Calculated properties

With HSE06+D3, we obtain for POI3 in Pmn21 (remark: doubtful: the cell may not be fully relaxed) a shortest I nearest-neighbour distance of 2.412 Å and a maximum first-shell bond length around iodine of 2.912 Å.